Computed values

formula & functional & separation work [J m⁻²] & shortest interatomic distance across the interface [Å] & Φ(film) − Φ(substrate) [eV] \\
\hline
TiH$_2$ (101) with a bcc W (110) overlayer, coincidence cell 2 & r2SCAN+rVV10 & 3.74 & 1.88 & 0.821 \\